First-principles data

GGA-PBEsol gives HfMo3C2N2 (P-3m1, No. 164) (on the lattice of NbMo3C2N2) a DOS near EF (about ±0.2 eV) of 0.232 states/eV per atom.
r2SCAN meta-GGA predicts that RuNi2Cu (P-6m2) has a V/N of 11.6 A^3/atom.
WC predicts that Mg2NiAg (Fm-3m, No. 225) (on the lattice of Mg2PtAg) has a net magnetic moment μ of 0.00 μB per atom.
HSE06+D3 gives Zn2OCl2 (P-3m1, No. 164) a computed energy gap of 3.37 eV.
GGA-PBEsol gives NaCd2GaS4 (I-42m, No. 121) a bulk elastic modulus of 50 GPa.
GGA-PBEsol gives ScIn2AlN4 (Amm2, No. 38) a V/N of 13.8 A^3/atom.
r2SCAN meta-GGA gives GaNbO4 (C2/m, No. 12) (+0.75% biaxial strain in the (001) plane) (remark: without LO-TO splitting) a maximum zone-center phonon frequency (no LO-TO splitting) of 918 cm^-1.
r2SCAN meta-GGA gives InGa3Al4As8 (R3m, No. 160) a frequency of the lowest Γ-point optical mode (negative values denote imaginary frequencies) of 31.49 cm^-1, an orientation-averaged phonon thermal conductivity at 300 K of 24.02 W/mK, a lattice thermal conductivity κ⊥ (normal to c) at 300 K of 29.33 W/mK and an average κL at 300 K (isotopically pure) of 24.27 W/mK.
r2SCAN meta-GGA predicts that YTiAl4 (F-43m, No. 216) (on the lattice of YScAl4) has a mean NN distance of 2.877 Å and an average distance from the Ti site to its 16 nearest neighbors of 3.232 Å.
MVS gives CdInPSe (R3m, No. 160) a mh* (harmonic average over directions) of 0.278 mₑ.
MGGAC predicts that BaSrCa2I8 (Immm, No. 71) has a computed energy gap of 4.48 eV.
r²SCAN+D3(BJ) predicts that LaLuTa2O8 (C2, No. 5) has an ε(0) of 21.0.